Formula & Symmetry & Case & Functional & Result & experimental value \\
\hline
Ti3Ta13Hg4 & Pmm2 & (001) surface & GGA-PBEsol & E_surf 0.9 J/m² & - \\
ScTa2WC4 & P4/mmm & (001) surface & r2SCAN meta-GGA & E_surf 1.4 J/m² & - \\
Ru₃₆YLa₁₁Si₂₃C & Amm2, orthorhombic & - & r2SCAN meta-GGA & mean atomic volume 16 A^3/atom & - \\
(210)-oriented Al₂ZnSiAs₄ surface & Pmn2₁, orthorhombic & slab: large & the study of adsorption in HSE06 (starting from r2SCAN's structures) & E_ads(H) from HSE06 -0.13 eV & - \\
titanium zinc oxide (Ti₂ZnO) & P6₃/mmc, hexagonal & - & r2SCAN meta-GGA & formation energy from the elements -1.4 eV atom⁻¹ & - \\
SmBO3 & Pnma & (011) surface & r2SCAN meta-GGA & E_surf 0.9 J/m² & - \\
TiAg₄SiS₆ & P3, trigonal & - & r2SCAN meta-GGA & net magnetization 0.0 Bohr magnetons per atom & - \\
Cd2PI & Pna21 & - & r2SCAN meta-GGA & formation energy from the elements -0.4 eV atom⁻¹ & - \\
Mg₃P₂O₈ & Cmce, orthorhombic & ion: Cu, by: interstitial, directions: 1 & HSE06 (on a learned potential's structures, which DFT didn't relax again where its forces were small, with any size correction from that potential's own relaxations, and in HSE06's lattice) & copper interstitial migration energy along the most favorable pathway (HSE06) 1.89 eV & - \\
potassium tin selenide (K₄SnSe₄) & P4̄3n, cubic & - & r2SCAN+rVV10 & density 3.23 g/cm^3; energy above the convex hull of competing phases -35 meV per atom; atomization energy per atom 3.20 eV atom⁻¹ & K4SnSe4 (orthorhombic): density = 3.13 g/cm³ (single crystal, calculated from X-ray cell) \\
La₂Pa intermetallic & I4/mmm, tetragonal & - & r2SCAN+rVV10 & net magnetization 0.0 Bohr magnetons per atom & - \\
protactinium phosphide (PaP₂) & P4/nmm, tetragonal & (001) surface & r2SCAN meta-GGA & work function Φ 4.7 eV & - \\